Simulation summary

rutile SnO2 (P42/mnm), S on O's site, charge +1, spin 1/2, about C2v symmetry, nucleus: Sn with 6 O at 2.03 to 2.07 Å, 4.84 Å from the atom with the most spin | hybrid DFT (HSE06) (remark: this charge is never the stable one; the isotropic part lacks core polarization) | A(¹¹⁹Sn) principal value (smallest in magnitude): 10.6 MHz | intermediate-magnitude principal component of the tin-119 hyperfine interaction: 10.6 MHz | largest-magnitude ¹¹⁹Sn A-tensor principal component: 11.5 MHz